Calculated properties

[r²SCAN on HSE06 geometries] alpha-quartz SiO2 (P3221), C on Si's site next to S on O's site, charge -1, spin 1/2, about C1 symmetry, nucleus: S with 1 Si at 1.97 Å, part of the defect, 3.05 Å from the atom with the most spin (remark: a lower, rearranged state exists): ³³S quadrupolar coupling constant CQ = -16.4 MHz, spin-up minus spin-down electron count in the atom's Voronoi cell = 0.005 electrons
[HSE06 on r²SCAN+rVV10 geometries] wurtzite ZnO with Be on 25% of the cation sites, (0001) film at +2% biaxial strain, one quasi-random Zn36Be12O48 cell, uniform polarization reversal through the layered hexagonal structure: calculated VBM–CBM gap (at the transition state) = 3.52 eV
[LAK ΔSCF on r²SCAN geometries] a-In-Ga-O (cation ratio In:Ga = 3:1), Ga atom (neighbours O at 1.86, 1.87, 1.97 and 2.01 Å; H at 1.69 Å; nearest metal In at 3.19 Å; 1.69 Å from the defect) at an O vacancy holding one H (charge +1; as H on metal; the missing O was bonded to 3 In and 1 Ga; nearest metals Ga at 1.8 Å, In at 2.2 Å, In at 2.3 Å, In at 2.8 Å and Ga at 3.4 Å) (remark: not checked against measurements; a learned potential made the glass; without the cell's charged background, about 0.2 eV higher per unit of positive charge): XPS chemical shift ΔEb of the Ga 2p level relative to its mean in the defect-free film = -0.05 eV
[DFT-r2SCAN] theta-aluminum oxide, Hf_Al-Hᵢ complex, in its lowest form at each charge (remark: the supercell may bias an open shell's anisotropy; not checked against measurements): minimum eigenvalue of the elastic dipole tensor P(q = -1), electron chemical potential at the VBM (positive for a defect that expands the host) = 17.3 eV, middle of the three eigenvalues of the elastic dipole P, charge state q = -1, Fermi level pinned at the VBM, P > 0 for expansion = 20.5 eV, P1 in the -1 charge state for EF = Ev (elastic dipole principal values ordered P1 ≥ P2 ≥ P3, positive for dilatation of the crystal) = 22.6 eV